Calculated properties

When an O atom (of a hydroxyl; neighbours Zn at 2.07 Å (which has 5 O), Zn at 2.17 Å (4 O), In at 2.21 Å (5 O); H at 0.982 Å; 0.98 Å from the defect) at interstitial H (charge -1; as a hydroxyl; nearest metals In at 2.4 Å, In at 2.5 Å, Zn at 2.6 Å, Zn at 2.8 Å and In at 3.0 Å) in In-Zn-O in the amorphous phase (In:Zn at. ratio 1:3) is calculated with LAK on r2SCAN geometries (remark: such values missed their lab check; a learned potential made the glass; it may ionize in a larger cell; metals trap two of the electrons, and in HSE06 such forms are almost never as stable as charge +1), the ¹⁷O quadrupolar coupling constant C_Q is -6.36 MHz and the asymmetry parameter η of the electric field gradient tensor is 0.52.

We ran r²SCAN on an O atom (bonded to 1 In and 2 Ga; 2.63 Å from the defect) (the lower in coupling of 2 such) at an O vacancy holding two H (charge 0; as two H on metals; the missing O was bonded to 3 Ga; nearest metals Ga at 1.9 Å, Ga at 2.3 Å, Ga at 2.4 Å, Ga at 2.9 Å and Ga at 3.0 Å) in In-Ga-O in the amorphous phase (In:Ga at. ratio 1:2) (remark: such values missed their lab check; a learned potential made the glass) and found that its ¹⁷O quadrupolar coupling constant C_Q is 3.93 MHz and its asymmetry parameter η of the electric field gradient tensor is 0.61.

We ran LAK on r2SCAN geometries on an O atom (bonded to 2 In and 1 Ga; 3.47 Å from the defect) at interstitial H (charge +1; as a hydroxyl; nearest metals Ga at 2.4 Å, Zn at 2.7 Å, In at 2.7 Å, Ga at 2.8 Å and In at 3.2 Å) in amorphous phase of In-Ga-Zn-O with 3:2:1 cation stoichiometry (remark: such values missed their lab check; a learned potential made the glass) and found that its ¹⁷O quadrupolar coupling constant C_Q is 4.98 MHz.

We ran r²SCAN on an O atom (bonded to 1 Ga and 3 Zn at 1.92 to 2.01 Å) in amorphous phase of In-Ga-Zn-O with 1:2:1 cation stoichiometry (sample 5, generated by quenching, no defect introduced) (remark: such values missed their lab check; a learned potential made the glass) and found that its ¹⁷O quadrupolar coupling constant C_Q is 2.32 MHz and its asymmetry parameter η of the electric field gradient tensor is 0.67.

We ran r²SCAN on an O atom (bonded to 1 In and 2 Zn; 3.93 Å from the defect) at interstitial H (charge -1; as a hydroxyl; nearest metals Zn at 2.4 Å, Zn at 2.5 Å, In at 2.9 Å, Zn at 3.0 Å and In at 3.1 Å) in In-Zn-O in the amorphous phase (In:Zn at. ratio 1:2) (remark: such values missed their lab check; a learned potential made the glass; it may ionize in a larger cell; metals trap two of the electrons, and in HSE06 such forms are almost never as stable as charge +1; includes a lasting rearrangement of the glass) and found that its ¹⁷O quadrupolar coupling constant C_Q is 4.48 MHz and its asymmetry parameter η of the electric field gradient tensor is 0.23.

When an O atom (bonded to 1 In and 3 Zn; 2.89 Å from the defect) at an O vacancy with one H 2.3 Å away (charge -1; as H on metal; the missing O was bonded to 1 In and 3 Zn; the metals nearest to the vacant site are In at 1.9 Å, Zn at 2.0 Å, Zn at 2.2 Å, Zn at 2.2 Å and In at 3.0 Å) in In-Zn-O in the amorphous phase (In:Zn at. ratio 1:1) is calculated with r²SCAN (remark: such values missed their lab check; a learned potential made the glass; it may ionize in a larger cell; metals trap two of the electrons, and in HSE06 such forms are almost never as stable as charge +1), the ¹⁷O quadrupolar coupling constant C_Q is 3.58 MHz and the asymmetry parameter η of the electric field gradient tensor is 0.71.

We ran r²SCAN on an O atom (bonded to 1 Ga and 3 Zn; 2.51 Å from the defect) at interstitial H (charge -1; as H on metal; nearest metals Zn at 1.6 Å, Zn at 1.8 Å, Zn at 3.0 Å, Zn at 3.0 Å and Zn at 3.2 Å) in amorphous Ga-Zn oxide (Ga:Zn = 1:5) (remark: such values missed their lab check; a learned potential made the glass; usually not the lowest form at this charge; the sign means little, as η is near 1) and found that its ¹⁷O quadrupolar coupling constant C_Q is -1.91 MHz and its asymmetry parameter η of the electric field gradient tensor is 0.90.

When an O atom (bonded to 2 In, 1 Ga and 1 Zn; 2.97 Å from the defect) at an O vacancy (charge 0; the missing O was bonded to 1 In, 1 Ga and 2 Zn; nearest metals Zn at 1.8 Å, In at 1.9 Å, Zn at 1.9 Å, Ga at 2.5 Å and Zn at 3.4 Å) in amorphous phase of In-Ga-Zn-O with 1:1:2 cation stoichiometry is calculated with r²SCAN (remark: such values missed their lab check; a learned potential made the glass), the ¹⁷O quadrupolar coupling constant C_Q is 3.47 MHz and the asymmetry parameter η of the electric field gradient tensor is 0.40.

When an O atom (bonded to 2 In and 1 Ga; 2.26 Å from the defect) at an O vacancy holding one H (charge -1; as H on metal; the missing O was bonded to 3 In; nearest metals In at 1.7 Å, In at 1.8 Å, In at 2.2 Å, Zn at 3.1 Å and In at 3.2 Å) in amorphous InGaZnO₄ (a-InGaZnO₄) is calculated with HSE06 on r2SCAN geometries (remark: such values missed their lab check; a learned potential made the glass; it may ionize in a larger cell; metals trap two of the electrons, and in HSE06 such forms are almost never as stable as charge +1), the ¹⁷O quadrupolar coupling constant C_Q is 6.91 MHz.

We ran LAK on r2SCAN geometries on an O atom (bonded to 2 In and 2 Zn; 3.05 Å from the defect) at an O vacancy holding one H (charge +1; as H on metal; the missing O was bonded to 1 In and 2 Zn; nearest metals Zn at 1.9 Å, Zn at 2.0 Å, In at 2.1 Å, In at 3.3 Å and Ga at 3.4 Å) in amorphous phase of In-Ga-Zn-O with 3:1:2 cation stoichiometry (remark: such values missed their lab check; a learned potential made the glass) and found that its ¹⁷O quadrupolar coupling constant C_Q is 2.76 MHz.

We ran HSE06 on r2SCAN geometries on an O atom (bonded to 4 In; 3.04 Å from the defect) (the higher in coupling of 2 such) at an O vacancy holding one H (charge +1; as H on metal; the missing O was bonded to 4 In; nearest metals In at 2.0 Å, In at 2.4 Å, In at 2.5 Å, In at 2.6 Å and In at 3.4 Å) in amorphous In₂O₃ (a-In₂O₃) (remark: such values missed their lab check; a learned potential made the glass) and found that its ¹⁷O quadrupolar coupling constant C_Q is 2.26 MHz.

When an O atom (bonded to 2 In and 2 Zn at 2.00 to 2.26 Å) in amorphous phase of In-Ga-Zn-O with 2:1:3 cation stoichiometry (sample 4, generated by quenching, no defect introduced) is calculated with HSE06 on r2SCAN geometries (remark: such values missed their lab check; a learned potential made the glass), the ¹⁷O quadrupolar coupling constant C_Q is 2.45 MHz.